Simulation summary

ordered Mg0.25Zn0.75Se (Pm) by PBEsol -> calculated electronic band gap 1.45 eV
PbSnSTe (Pmm2), -1% biaxial strain parallel to (001) by LDA -> V/N 28.8 Å³ per atom